With PET-MAD-S 1.6 (machine-learned potential), we obtain for a neutral missing tungsten atom (v_W) in cubic W₃Ag intermetallic in Pm3̄m (32-atom cell, W-rich) a formation enthalpy of 1.7 eV.